Calculated properties

Formula & Case & Method & Remark & Core-level N 1s binding-energy shift (relative to N bonded to 2 C and Zr in gaseous ZrCp(NMe2)3) [eV] \\
\hline
amorphous SiO$_{2}$ with 4.1 OH groups/nm² & N atom (in C11H24N3Zr; bonded to 2 C and Zr; N-C 1.44 to 1.45 Å, N-Zr 2.04 Å) of reacted ZrCp(NMe2)3 (turned into C11H24N3Zr (with H from the slab, on O)), coverage 0.69 per nm² & HSE06 ΔSCF on r2SCAN+rVV10 geometries & not checked against measurements; one small patch, and a learned potential made the glass; the surface is metastable, as it has a lower form; other products may be lower & 0.37 \\